Calculated properties

hybrid DFT (HSE06) run on rhombohedral BaO3Ti, Ta_Ti center finished: distance from the Ta atom to its nearest neighbour, O (charge +1) = 1.93 Å, displacement of the Ta atom from the lattice site (charge +1) = 0.13 Å, distance from the Ta atom to its nearest neighbour, O (charge 0) = 1.94 Å, displacement of the Ta atom from the lattice site (charge 0) = 0.13 Å